Calculated properties

According to r²SCAN, a neutral tellurium vacancy defect (Vac(Te)) (site 3 of 5) in triclinic Ge8SSe2Te5 in P1 (48-atom supercell, referenced to the pure elements) (remark: doubtful: it includes the strain energy of another functional's geometry) has an E_f of 2.21 eV.
According to LDA, a neutral barium vacancy defect (Vac(Ba)) in tetragonal BaMgCuAs2 in I-4m2 (25-atom supercell, referenced to the pure elements) (remark: doubtful: it includes the strain energy of another functional's geometry) has an E_f of 4.80 eV.
At the r²SCAN level, a neutral rubidium vacancy defect (Vac(Rb)) (16-fold site) in tetragonal Rb5Hg19 in I4/m (Rb-rich limit, 24-atom supercell) shows an E_f of 1.55 eV.
According to AM05, a neutral nickel vacancy defect (Vac(Ni)) (11-fold site) in rhombohedral Sc2Ni3Sn2 in R3m (28-atom supercell, referenced to the pure elements) (remark: doubtful: it includes the strain energy of another functional's geometry) has an E_f of 0.87 eV.